Calculated properties

Formula  Case  Theory  Remark  Mean d(O-Ti) of the bonds to the surface [Å]  Mean Bader charge of the largest adsorbed fragment of a molecule [e]  Δμ$_z$ of the cell relative to the uninhibited surface, with z along the outward normal and positive meaning positive end outward [e Å]
bare (001) face of TiSi$_2$ in the C54 structure (Strukturbericht notation)  inhibitor layer of acetylacetone (enol) (bound by Hacac → C5H7O2* + H*), grafting density 0.6 molecules/nm², 1.57 nm² simulation cell  r2SCAN+rVV10  the slab has a lower form  1.94  -0.80  0.44
clean TiN(100)  inhibitor layer of CF3COOH (bound by CF3COOH → C2O2F3* + ½ H2), grafting density 0.6 molecules/nm², 1.78 nm² simulation cell  r2SCAN+rVV10  -  2.12  -0.81  -0.62